DFT results

alpha-arsenic selenide, W on the As site (WAs), on the 4e site with 3 Se neighbours at a mean 2.43 Å; r2SCAN+rVV10 with HSE06 band edges (remark: a lower state may be missing; a charge may not be stable; a further charge may be stable); highest thermodynamically stable charge state 3 e; lower end of the stable charge-state range -3 e
gallium arsenide [#216], arsenic antisite on the gallium sublattice at the As-core Lomer dislocation, Burgers vector 1/2⟨110⟩, line along ⟨110⟩, glide plane (001), core structure: 5/7 ring, one defect per 16.0 Å of line; r2SCAN (remark: this method missed its lab check in Si; the crystal between the cell's cores is strongly sheared); segregation energy to the dislocation with E$_{F}$ at VBM + 0.24 eV, sign chosen so that positive means attraction 0.69 eV; segregation energy to the dislocation with E$_{F}$ at VBM + 0.37 eV, sign chosen so that positive means attraction 0.82 eV
hydroxylated monoclinic ZrO2(-111), with 4.5 bridging OH per nm², surface Zr atom (bonded to H and 6 O; 1.3 Å below the adsorbate-free surface's top heavy atom) beside the adsorbed product of the step O-Zr(C5H5)(NMe2)2* → O-ZrH(C5H5)(NMe2)* + MeN=CH2 (earlier: ZrCp(NMe2)3 binds at O-H and loses NMe2 as HNMe2), coverage 0.75 per nm²; r2SCAN on r2SCAN+rVV10 geometries (remark: the product may have lower forms); net Bader charge of the zirconium atom in the ground state 2.61 e; Bader charge on Zr in the core-hole state, including the charge of the hole 2.63 e
p-OSG (SiCOH) with 2 CH3 per 3 Si (cell composition Si$_{27}$C$_{18}$O$_{45}$H$_{54}$), reaction Si-CH3 + CH3OH → Si-OCH3 + CH4 of one molecule with one Si-CH3 bond, at one 1.85 Å bond picked for a low product, with the attacked Si bonded to 3 O and 1 C, and the leaving C to 3 H and 1 Si at angles of 111°, 111° and 112° to the bond; rev-vdW-DF2 on r2SCAN+rVV10 geometries (remark: not checked against measurements; the glass is a bond-switching model); pre-reaction complex (PRC) formation energy from the free gas molecule and the empty glass host -0.40 eV
Al(N(CH3)2)3* + RuCl2(CO)3* → Al(N(CH3)2)3Cl* + RuCl(CO)3* on the Al/Ru-terminated RuAl(110) surface; RPBE//rev-vdW-DF2 (remark: this method puts whole depositions too far uphill); reaction energy at infinite separation of the adsorbed species -0.07 eV
aqueous [Hf(C$_{4}$H$_{3}$O$_{5}$)(OH)$_{3}$]²⁻ ion, distorted octahedral, singlet, ligand bound by 1 alcohol O and 2 carboxyl O; ligand, in any protonation state: L-malate; ωB97M-V/SMD//B3LYP-D4 with no outer waters; Wiberg bond index (WBI) of the Hf–O(alcohol) bond to the ligand 0.63; min. Wiberg BO for Hf–O(carboxyl) 0.37; max WBI(Hf–O_carboxyl) 0.39; smallest WBI between Hf and coordinated OH⁻ 0.74; largest Wiberg index between hafnium and any coordinated OH⁻ 0.77
hafnium diboride [#191], O in an interstitial position (O$_{\mathrm{i}}$), most stable site, O next to 1 B; r2SCAN; closest O-B contact 1.43 Å; O offset from the nearest ideal B position 1.28 Å
amorphous In2O3, In atom (bonded to 5 O; 3.65 Å from the defect) at two interstitial H from a split H2 (charge 0; as one H on metal and a hydroxyl; the metals nearest to either H are In at 1.7 Å, In at 2.7 Å, In at 2.8 Å, In at 2.9 Å and In at 3.2 Å); r2SCAN (remark: such values missed their lab check, which had only other elements; a learned potential made the glass; includes a lasting rearrangement of the glass); ¹¹⁵In quadrupolar coupling constant C_Q -96 MHz; EFG tensor asymmetry 0.69
SiBr adsorbed on Si-terminated Mo3Si(110) precovered with 17.7 Si per nm², 1.35 nm² cell; rev-vdW-DF2 (remark: this method missed its lab check on clean surfaces; the surface itself rearranges; the search may have missed a lower arrangement of the layer); formation energy (gas-phase references: SiH$_{4}$, HBr, H$_{2}$) -1.52 eV; change in adsorption energy relative to the clean surface (positive = weaker binding) 0.05 eV
cubic yttria, Co on the Y site (CoY), on the Y site with 6 O neighbours at a mean 2.28 Å, net spin 3 μB at charge +1 and 4 μB at charge 0, in a metastable form at charge +1; HISS (remark: the same atoms are lower as another defect; the host also self-traps holes; such barriers missed their lab check, and real ones can be far lower); classical h⁺ capture barrier (CCD curve crossing, q$_{initial}$ = 0) 0.00 eV; Marcus barrier for valence-band hole capture by the 0 charge state 0.02 eV
polar orthorhombic HfO$_{2}$ whose cation sites are 12.5% Gd and 6.25% Si, with 3.12% of the O sites vacant to compensate, stress-free, one quasi-random Hf26Gd4Si2O62 cell; r2SCAN+rVV10 (remark: not checked against measurements; the polar phase is strongly distorted; 4f levels left out); theoretical electronic band gap (counting any defect levels) 4.4 eV
bare (110)-oriented InAs substrate, etch step PF3(g) → F (on 1 In) + PF2 (on 1 As) (PF3 breaking its P-F bond), 1.57 nm² cell; r2SCAN+rVV10 (remark: not checked against measurements); binding energy of the reactant to the surface (negative if bound) -0.44 eV; product energy relative to the separated reactants 0.04 eV
a parallel bilayer of MgCl2 on HfS2 with its upper layer shifted 1/6 of the cell's long diagonal from AbC CaB stacking, sites lettered from the bottom, anions in capitals, strained to a common lattice, AbC AbC is at 1/3; r2SCAN+rVV10 (remark: not checked against measurements); relative energy with respect to AbC AbC stacking 35.37 meV per unit cell; spacing of the atomic planes bounding the van der Waals gap 3.435 Å; potential step ΔV (upper minus lower vacuum) 84.3 mV
diamond cubic silicon, Ga-vacancy complex (GaSi–VSi), in its lowest form at each charge; r2SCAN (remark: the spin is unsure); relaxation volume of the defect with charge -1, electron chemical potential at the VBM -7.9 Å³; charge-state -1 relaxation volume, Fermi level pinned to the conduction band edge -5.1 Å³; strain derivative of the defect formation energy, dE_f/dε, for biaxial tension in the (001) plane, q = -1, E$_{F}$ at the VBM 61 meV/%; lowest slope of formation energy vs. tensile strain among defect orientations, uniaxial stress along [110], charge -1, Fermi level at the valence band maximum 7 meV/%; max ∂E$_{form}$/∂ε for [110] uniaxial stress, tension positive, maximum taken over orientations, charge state q = -1, ε$_{F}$ = VBM 50 meV/%
an extra Y atom in amorphous SiO2 with one OH group to six Si, charge 0, mean over cells' lowest sites; r2SCAN (remark: this method missed its lab check; the glass is a bond-switching model); first-neighbour distance of the Y atom 2.09 Å
Si vacancy containing added H near the interface of Si$_{3}$N$_{4}$ with the (001) face of Si, 3.8 Å into the Si from interface 1; HISS (remark: one site in one model; the defect moves or rebonds away from this site; includes a wider rearrangement of the stack; a broken-symmetry spin state; not checked against measurements); binding energy referenced to a single H atom in vacuum (n-type limit with E$_{F}$ at the Si CBM, positive for exothermic binding) 2.27 eV